BaO$_{6}$SrZr$_{2}$ in No. 123
functional: r²SCAN
formation energy: -3.6 eV/atom

CdTe$_{2}$Zn in No. 166
functional: PBEsol
volume: 25 Å³/atom

HfO$_{4}$Zr in No. 115
functional: PET-OMat-S (machine-learned potential)
volume: 11 Å³/atom

cristobalite-like BO$_{4}$P, under biaxial strain of +0.8% in the (001) plane
functional: HSE06@PBE
calculated band gap: 9.4 eV

Pb2TiTaO6 in P4/mmm, -0.5% uniaxial strain along [100]
functional: PBEsol
remark: doubtful
largest spin moment on one atom: 0.333 μB

InO$_{3}$Sc in No. 156
functional: PBE+D3(BJ)
calculated smallest direct gap: 1.222 eV

Cu$_{6}$Pt in No. 166, under biaxial strain of -1% in the (0001) plane
functional: r²SCAN
strain normal to the (0001) plane: 0.803 %

MoO$_{6}$W in No. 4
functional: WC
volume: 14 Å³/atom

Sc$_{2}$Te$_{3}$ in No. 15, under biaxial strain of +2% in the (001) plane
functional: PBEsol
lattice constant b: 7.428 Å
lattice constant c: 7.377 Å
density: 6.112 g/cm³
mean distance to the nearest neighbour: 2.907 Å
shortest distance from Sc to its first shell of neighbours: 2.900 Å
longest distance from Sc to its first shell of neighbours: 3.029 Å
expt.: unstrained Sc2Te3 (phase not stated): density 5.29 g/cm³

Fe$_{7}$Ge$_{4}$ in No. 187, under biaxial strain of +1% in the (11$\bar{2}$0) plane
functional: r²SCAN
magnetic moment: 1.5 μB/atom

AlInN$_{2}$ in No. 156, under biaxial strain of +0.5% in the (0001) plane
functional: PBE+D3
volume: 13 Å³/atom

Ba$_{2}$GaO$_{6}$Ta in No. 123
functional: WC
remark: doubtful: it includes the strain energy of another functional's geometry
formation energy: -2.8 eV/atom

AlAs$_{2}$Ga in No. 156
functional: GW (G₀W₀@PBE)
calculated smallest direct gap: 1.488 eV

GeO$_{3}$Sr in No. 155, pressurized to 15 GPa
functional: rigid-ion Morse (force field)
remark: without LO-TO splitting
highest zone-center phonon: 931 cm-1

CaHoPd$_{2}$ in No. 225
functional: rSCAN
remark: not the ground state
mean Fermi velocity: 0.484 10⁵ m/s
spin polarisation near the Fermi level: -93.70 %
largest spin moment on one atom: 3.629 μB

Sn2WMoSe8 in Imm2, +2.4% uniaxial strain along [001], other dimensions held
functional: r²SCAN+rVV10
mean distance to the nearest neighbour: 2.644 Å
shortest distance from Mo to its first shell of neighbours: 2.594 Å
longest distance from Mo to its first shell of neighbours: 2.635 Å